| compound | symmetry | case | theory | calculated direct band gap [eV] | experiment |
|---|---|---|---|---|---|
| triclinic C₁₆H₁₄IN₃S₂ | P1 | pressurized to 3 GPa | r²SCAN+D3(BJ) | 2.816 | - |
| trigonal InGaAs₂ | P3m1 | +1.6% biaxial strain parallel to (10-10) | HSE | 0.249 | Ga0.5In0.5As (alloy, F-43m): band gap = 0.72 eV (polycrystal, 300 K, direct, n = 5e16 to 2.5e18 cm-3, photoconductivity) |
| Cd6S2SeTe3 | P3m1 | - | HSE | 0.953 | - |
| monoclinic C₃₄H₂₄O₂ | C2/c | - | rVV10 | 1.077 | - |
| tetragonal NaLaSn₂O₆ | P4/mmm | - | PBEsol+D3(BJ) | 2.271 | - |
| hexagonal BiTeF | P6₃mc | - | DD-RSH-CAM | 1.954 | - |
| Mg2HgS2Te | Imm2 | on the lattice of Cd2HgS2Te | HSE | 1.681 | - |
| CaB2F8 | P-3m1 | - | DFT-LDA | 7.607 | - |